Calculated properties

tetragonal Be$_2$SiON$_2$ (I$\bar{4}$m2, #119) / DFT (r2SCAN) / G: 181 GPa / Young's modulus of elasticity: 433 GPa
monoclinic ScMoB$_2$O$_6$ (C2/c, #15) / DFT (r2SCAN) / G: 81 GPa / Young's modulus of elasticity: 213 GPa
rhombohedral TcV$_4$O$_8$ (R3m, #160) / DFT (r2SCAN) / G: 69 GPa / Young's modulus of elasticity: 181 GPa
SrAuSb (F-43m) / r2SCAN+rVV10 / G: 14 GPa / Young's modulus of elasticity: 38 GPa
monoclinic Nb$_3$N (C2/m, #12) / DFT (r2SCAN) / G: 88 GPa / Young's modulus of elasticity: 232 GPa
tetragonal Cu$_3$AsTe$_4$ (I$\bar{4}$2m, #121) / r2SCAN+rVV10 / G: 22 GPa / Young's modulus of elasticity: 59 GPa
hexagonal Zr$_3$O (P6$_3$/mmc, #194) / DFT (r2SCAN) / G: 38 GPa / Young's modulus of elasticity: 104 GPa
cubic VSc$_6$MgN$_8$ (Fm$\bar{3}$m, #225) / DFT (r2SCAN) / G: 166 GPa / Young's modulus of elasticity: 394 GPa